Simulation summary

| compound | symmetry | theory | bulk modulus [GPa] |
|---|---|---|---|
| WScN3 | P2_1/m, No. 11 | r²SCAN | 142 |
| C3H4N6O | P2_1/c, No. 14 | r2SCAN+rVV10 | 16 |
| SnIn2AuBa | I4mm, No. 107 | r²SCAN | 52 |
| Sr3Ga4Al2 | P-6m2 | r²SCAN | 46 |
| Zn2Cu2Ca | I4/mmm, No. 139 | r²SCAN | 74 |
| Co6Si2B | P-62m, No. 189 | r²SCAN | 230 |
| In2Ba4Te2Se5 | P4/mbm, No. 127 | r2SCAN+rVV10 | 34 |
| PdNiBa2Sb2 | P-6m2, No. 187 | r2SCAN+rVV10 | 58 |